C$_{10}$H$_{10}$O$_{6}$ in C2/c, no. 15; r2SCAN+rVV10 shifted to the HSE06 gap; refractive index at 589 nm at 29° to the c axis: 1.51; n (E ∥ b, λ = 589 nm): 1.97; real part of the refractive index at 589 nm with the electric field 30° off the a axis: 2.03
CsHfPS5 in P-1; r2SCAN+rVV10 shifted to the HSE06 gap; real part of the refractive index at 589 nm with the electric field 15° off the a axis: 2.20; refractive index at 589 nm at 23° to the c axis: 2.34; RI (λ = 589 nm, close to the ac-plane normal): 2.40
BaCaBiI in R$\bar{3}$m, no. 166; r2SCAN+rVV10 shifted to the HSE06 gap; n$_{⊥c}$ (λ = 589 nm): 2.87; index of refraction for c-polarized light (589 nm): 2.73
SnSb$_{4}$O$_{12}$ in I4/mmm, no. 139; r2SCAN shifted to the HSE06 gap; n$_{⊥c}$ (λ = 589 nm): 2.02; index of refraction for c-polarized light (589 nm): 2.05
K2Nd(NO3)5·2H2O in Fdd2; r2SCAN shifted to the HSE06 gap; RI at 589 nm (along a): 1.66; n (E ∥ b, λ = 589 nm): 1.57; index of refraction for c-polarized light (589 nm): 1.61
KLiO in Pnma; r2SCAN shifted to the HSE06 gap; RI at 589 nm (along a): 1.66; n (E ∥ b, λ = 589 nm): 1.62; index of refraction for c-polarized light (589 nm): 1.74
AgMn$_{2}$InS$_{4}$ in I$\bar{4}$2m, no. 121; r2SCAN shifted to the HSE06 gap; n$_{⊥c}$ (λ = 589 nm): 2.55; index of refraction for c-polarized light (589 nm): 2.54
CoFeF$_{4}$ in P2$_{1}$/c, no. 14; r2SCAN+U shifted to the HSE06 gap; n (E ∥ b, λ = 589 nm): 1.55; real part of the refractive index at 589 nm with the electric field 32° off the a axis: 1.56; refractive index at 589 nm at 53° to the c axis: 1.56